Compound, System, Functional, Remark, Core-level Zn 2p3/2 binding-energy shift (relative to the substrate's own line) [eV]
"hydroxylated wurtzite ZnO(0001), with 5.6 bridging OH per nm²", "surface Zn atom (bonded to 4 O; 1.3 Å below the adsorbate-free surface's top heavy atom; one of 2 alike) beside reacted HCl (split into Cl (on Zn) and H (on O)), coverage 0.92 per nm²", PBEsol ΔSCF on r²SCAN+rVV10 geometries, "its lab check passed, but had no case like this; the slab has an unscreened polarization field; the slab's own field lowers the top's lines by roughly 0.2 eV against the substrate's; other products may be lower", 0.43